First-principles data

We ran DFT-r2SCAN on a free-standing [2-1-10] nanowire (d = 1.91 nm) of MoP (P-6m2, #187) (64 atoms/cell, cell formula Mo32P32) (remark: magnetic here, unlike the bulk, perhaps spuriously) and found that its average bond length change upon relaxation from the ideal cut is -0.5 % and its maximum internuclear distance across the wire is 18.4 Å.
When a free-standing 0.86 nm diameter [001] nanowire of IrSi (Pnma) (26 atoms per repeat, as Ir13Si13) is calculated with DFT-r2SCAN, the average bond length change upon relaxation from the ideal cut is -0.9 % and the maximum internuclear distance across the wire is 7.4 Å.